Simulation summary

crystal & space group & system & method & average DOS within approximately ±0.2 eV of the Fermi level [states/eV per atom] \\
\hline
tetragonal Ti5ZnGa2 & I4/mmm, #139 & (100) face, d_slab = 6.0 Å & DFT-r2SCAN & 1.359 \\